We ran HSE06-D3(BJ)//r2SCAN+rVV10 with a CCSD(T) cluster correction on the etch step (*O)3Si(CH3) + HF(g) + HF(g) → (*O)2SiF(CH3) + *OH + HF(g) (HF breaking the Si-O back bond, with a second HF as the proton's relay) on a-SiO2 with 4.1 Si-CH3 groups/nm² (reaction site: Si, initial bonds to O: 1.61, 1.64 and 1.66 Å, to C: 1.84 Å, bond broken: 1.66 Å, cell area: 1.45 nm²) (remark: not checked against measurements; one patch of a glass that a learned potential made; one site of one small amorphous model) and found that its ΔE_ads of the co-adsorbed reactant pair (negative if favorable) is -0.80 eV.